Calculated properties

Within r²SCAN, Sr3YSi4 (Cm) is found to have a theoretical density of 3.706 g/cm3, a nearest-neighbor distance averaged over all atoms of 2.800 angstrom, a unit-cell parameter a of 9.262 angstrom, a b of 7.959 angstrom, a cell parameter along the c axis of 6.097 angstrom and a conventional unit-cell parameter β of 112.3 deg.
Ba3Y2S6 (I4/mmm) was studied in r²SCAN, where its theoretical density equals 3.870 g/cm3, its nearest-neighbor distance averaged over all atoms equals 2.733 angstrom, its unit-cell parameter a equals 5.173 angstrom, its cell parameter along the c axis equals 25.08 angstrom and its average distance from the Y site to its 5 nearest neighbors equals 2.619 angstrom.
La4Mg3Ga (R-3m) was studied in r²SCAN, where its theoretical density equals 4.820 g/cm3, its nearest-neighbor distance averaged over all atoms equals 3.310 angstrom, its unit-cell parameter a equals 5.535 angstrom, its cell parameter along the c axis equals 27.20 angstrom and its average distance from the Mg site to its 8 nearest neighbors equals 3.424 angstrom.
Within r²SCAN, CsVOBr2Cl2 (C2) is found to have a theoretical density of 3.364 g/cm3, a nearest-neighbor distance averaged over all atoms of 2.305 angstrom, a unit-cell parameter a of 11.94 angstrom, a b of 5.152 angstrom, a cell parameter along the c axis of 7.357 angstrom and a conventional unit-cell parameter β of 110.1 deg.
Al₃RhIr₂ (#65) was studied in r²SCAN, where its theoretical density equals 11.79 g/cm3, its nearest-neighbor distance averaged over all atoms equals 2.582 angstrom, its unit-cell parameter a equals 4.225 angstrom, its b equals 12.68 angstrom, its cell parameter along the c axis equals 2.988 angstrom and its average distance from the Ir site to its 8 nearest neighbors equals 2.590 angstrom.
Within r²SCAN, SnInCu (#186) is found to have a theoretical density of 7.618 g/cm3, a nearest-neighbor distance averaged over all atoms of 2.692 angstrom, a unit-cell parameter a of 4.372 angstrom, a cell parameter along the c axis of 7.823 angstrom and an average distance from the Cu site to its 7 nearest neighbors of 2.722 angstrom.
Within r²SCAN, ordered Hg₀.₂₅Cd₀.₇₅Se₀.₂₅Te₀.₇₅ (#156) is found to have a theoretical density of 6.160 g/cm3, a nearest-neighbor distance averaged over all atoms of 2.770 angstrom, a unit-cell parameter a of 4.566 angstrom, a cell parameter along the c axis of 14.93 angstrom and an average distance from the Cd site to its 4 nearest neighbors of 2.789 angstrom.
Rh₂InCu₃O₆ (#12) was studied in PBEsol, where its theoretical density equals 6.882 g/cm3, its nearest-neighbor distance averaged over all atoms equals 1.888 angstrom, its unit-cell parameter a equals 5.453 angstrom, its b equals 9.466 angstrom, its cell parameter along the c axis equals 5.971 angstrom and its conventional unit-cell parameter β equals 108.0 deg.
Within PBEsol, Cd₂ZnPbSe₂Te₂ (#8) is found to have a theoretical density of 6.274 g/cm3, a nearest-neighbor distance averaged over all atoms of 2.628 angstrom, a unit-cell parameter a of 15.82 angstrom, a b of 4.290 angstrom, a cell parameter along the c axis of 7.446 angstrom and a conventional unit-cell parameter β of 107.5 deg.
ordered In₀.₆Al₀.₄P₀.₄Sb₀.₆ (#160) was studied in r²SCAN, where its theoretical density equals 4.745 g/cm3, its nearest-neighbor distance averaged over all atoms equals 2.607 angstrom, its unit-cell parameter a equals 4.320 angstrom, its cell parameter along the c axis equals 53.63 angstrom and its average distance from the P site to its 4 nearest neighbors equals 2.545 angstrom.
Within r²SCAN, ordered CsBeBr₀.₅Cl₂.₅ (#8) is found to have a theoretical density of 3.034 g/cm3, a nearest-neighbor distance averaged over all atoms of 2.336 angstrom, a unit-cell parameter a of 11.50 angstrom, a b of 9.070 angstrom, a cell parameter along the c axis of 5.680 angstrom and a conventional unit-cell parameter β of 91.33 deg.
Within r2SCAN+rVV10, WTaS3Se (P3m1) is found to have a theoretical density of 7.720 g/cm3, a nearest-neighbor distance averaged over all atoms of 2.461 angstrom, a unit-cell parameter a of 3.323 angstrom, a cell parameter along the c axis of 12.14 angstrom and an average distance from the W site to its 6 nearest neighbors of 2.487 angstrom.